Within r²SCAN+rVV10, the reaction MoF6 → MoF5* + F* on W(110) surface covered by half a monolayer of oxygen on triply coordinated sites in a (2×1) pattern (1.13 nm² cell) is found to have a Bader atomic charge of the W atom taking part in the reaction, at the transition state of 0.48 e, a Bader atomic charge of the Mo atom taking part in the reaction, at the transition state of 2.29 e and a Bader atomic charge of the F atom taking part in the reaction, at the transition state of -0.72 e.